Computed values

formula  system  theory  remark  result
gaseous Ta(OMe)2  name: dimethoxotantalum  ωB97M-V//ωB97X-D3(BJ)  a ground state's spin is unsure  Ta 6s share of the orbital emptied by vertical ionization 67 %; Ta 5d share of the orbital emptied by vertical ionization 31 %; root-mean-square radius of the orbital emptied by vertical ionization 1.8 Å
gaseous Ta(NtBu)(OH)  name: (tert-butylimido)(hydroxo)tantalum  ωB97M-V//ωB97X-D3(BJ)  spin-contaminated  Ta 6s share of the orbital emptied by vertical ionization 58 %; Ta 5d share of the orbital emptied by vertical ionization 34 %; share of the orbital emptied by vertical ionization that lies outside the free atoms' occupied shells 6 %; root-mean-square radius of the orbital emptied by vertical ionization 1.7 Å
gaseous TaO2  name: tantalum dioxide  ωB97M-V//ωB97X-D3(BJ)  -  Ta 6s share of the orbital emptied by vertical ionization 59 %; Ta 5d share of the orbital emptied by vertical ionization 32 %; share of the orbital emptied by vertical ionization that lies outside the free atoms' occupied shells 6 %; root-mean-square radius of the orbital emptied by vertical ionization 1.6 Å
gaseous Ta(NtBu)(NEt2)  name: (tert-butylimido)(diethylamido)tantalum  ωB97M-V//ωB97X-D3(BJ)  -  Ta 6s share of the orbital emptied by vertical ionization 57 %; Ta 5d share of the orbital emptied by vertical ionization 33 %; share of the orbital emptied by vertical ionization that lies outside the free atoms' occupied shells 6 %; root-mean-square radius of the orbital emptied by vertical ionization 1.8 Å